First-principles data

Formula  Space group  Theory  Result
triclinic BiSbS$_3$  P-1  PBE+D3(BJ)  computed maximum bandgap in the neighbourhood of the Fermi energy 0.497 eV; computed E$_{gap}$ (HOMO-LUMO) 0.497 eV
tetragonal Ni$_8$Ag$_2$Cu$_2$SnSb$_3$  I4/mmm  DFT-LDA  volume per atom 13.3 A^3/atom